ordered GaP$_{0.5}$Sb$_{0.5}$ [P3m1, No. 156] / PET-MAD-S 1.6 (machine-learned potential) / formation energy from the elements: -0.28 eV atom⁻¹
Rh2CoPtAl4 [R-3m] / LDA (remark: doubtful: it includes the strain energy of another functional's geometry) / formation energy from the elements: -0.93 eV atom⁻¹
Al$_{6}$C$_{3}$N$_{2}$ [R$\bar{3}$m, No. 166] / HSE06 / formation energy from the elements: -0.58 eV atom⁻¹
CuTi$_{3}$ [Pm$\bar{3}$m, No. 221] / optB88-vdW / formation energy from the elements: 0.00 eV atom⁻¹
Bi$_{3}$S$_{4}$ [R$\bar{3}$m, No. 166] / HSE06+D3(BJ) / formation energy from the elements: -0.38 eV atom⁻¹
Pt$_{3}$HfSe$_{6}$Te$_{2}$ [P3m1, No. 156] / PET-OMat-S (machine-learned potential) (remark: doubtful: it includes the strain energy of another functional's geometry) / formation energy from the elements: -0.61 eV atom⁻¹
CH$_{3}$Br [Cmc2$_{1}$, No. 36] / PBEsol+D3(BJ) / formation energy from the elements: -0.34 eV atom⁻¹
In6PBi2Sb3 [Cm] / PET-OMat-S (machine-learned potential) / formation energy from the elements: -0.05 eV atom⁻¹
ordered In$_{0.25}$Ga$_{0.5}$Al$_{0.25}$As [I$\bar{4}$, No. 82] / PET-OMat-S (machine-learned potential) / formation energy from the elements: -0.33 eV atom⁻¹
Zn$_{2}$SnPb$_{2}$Se$_{5}$ [I4mm, No. 107] / TPSS (remark: doubtful: it includes the strain energy of another functional's geometry) / formation energy from the elements: -0.42 eV atom⁻¹
BeCaNH [P3m1, No. 156] / PBEsol / formation energy from the elements: -0.71 eV atom⁻¹
Pt$_{2}$W$_{2}$TiTa$_{3}$ [I4mm, No. 107] / PBEsol / formation energy from the elements: -0.38 eV atom⁻¹
Sr2Au2PAs [P-6m2] / PBEsol / formation energy from the elements: -0.93 eV atom⁻¹
Sn$_{4}$AgCo$_{2}$ [R$\bar{3}$m, No. 166] / PBEsol / formation energy from the elements: -0.09 eV atom⁻¹
ordered AlAs$_{0.25}$Sb$_{0.75}$ [R3m, No. 160] / SevenNet-l3i5 (machine-learned potential) / formation energy from the elements: -0.23 eV atom⁻¹
Bi$_{2}$Sn$_{2}$InTl [Cm, No. 8] / r2SCAN (remark: doubtful: it includes the strain energy of another functional's geometry) / formation energy from the elements: 0.16 eV atom⁻¹